According to ωB97M-V/SMD//B3LYP-D4 with 12 explicit outer waters, the reaction [Zn(H2O)6]²⁺ + CHO2⁻ ⇌ [Zn(CHO2)(H2O)5]⁺ + H2O in aqueous solution (ligand, in any protonation state: formate) (remark: this method missed its lab check; the method's mean absolute error on like measurements is 1.8 log units) has a log10 of the stability constant at 25 °C of 2.9 and a standard reaction free energy ΔG° at 25 °C of -16.3 kJ mol⁻¹.